Compound & System & Functional & Remark & Inclination of the molecular tails to the surface normal [degrees] \\
\hline
bare Al(111) & ordered monolayer of the alcohol C12H26O (R-OH → RO* + ½ H2, R = dodecyl), 4.84 molecules per nm², 1 per cell & rev-vdW-DF2 & this kind of calculation missed its lab check; such tilts were far too large & 34 \\
clean AlN(10-10) surface & ordered monolayer of the thiol C10H5F17S (R-SH → RS* + H*, R = 1H,1H,2H,2H-perfluorodecyl, H* on a surface anion), areal density 3.24 nm⁻², 1-molecule supercell & rev-vdW-DF2 & this kind of calculation missed its lab check; such tilts were far too large & 38 \\
bare Cu(100) & ordered monolayer of the thiol C6H5F9S (R-SH → RS* + ½ H2, R = 1H,1H,2H,2H-perfluorohexyl), 3.16 molecules per nm², 1 per cell & rev-vdW-DF2 & this kind of calculation missed its lab check; without the metal adatoms that real thiolates bind; such tilts were far too large & 49 \\
uncoated wurtzite-phase ZnO (10-10) & ordered monolayer of the thiol C11H22S (R-SH → RS* + H*, R = undec-10-enyl, H* on a surface anion), areal density 2.98 nm⁻², 1-molecule supercell & rev-vdW-DF2 & this kind of calculation missed its lab check; such tilts were far too large & 60 \\
uncoated rutile-phase GeO2(110) & ordered monolayer of the amine C12H27N (R-NH2 → RNH2*, R = dodecyl), areal density 2.8 nm⁻², 1-molecule supercell & rev-vdW-DF2 & this kind of calculation missed its lab check; sensitive to the slab's thickness; such tilts were far too large & 61 \\
pristine Rh(111) & ordered monolayer of the alkyne C8H6 (R-C≡CH → RCC* + ½ H2, R = phenyl), areal density 3.22 nm⁻², 1-molecule supercell & rev-vdW-DF2 & this kind of calculation missed its lab check; such tilts were far too large & 25 \\
bare GaN(10-10) & ordered monolayer of the phosphonic acid C11H26NO3P (R-PO(OH)2 → RPO3H* + H*, R = 11-aminoundecyl, H* on a surface anion), 3.04 molecules per nm², 1 per cell & rev-vdW-DF2 & this kind of calculation missed its lab check; such tilts were far too large; protons moved, so the layer isn't quite the equation's product & 59 \\
pristine Pt(111) & ordered monolayer of the phosphonic acid C6H6F9O3P (R-PO(OH)2 → RPO3H* + ½ H2, R = 1H,1H,2H,2H-perfluorohexyl), areal density 3 nm⁻², 1-molecule supercell & rev-vdW-DF2 & this kind of calculation missed its lab check; such tilts were far too large & 52 \\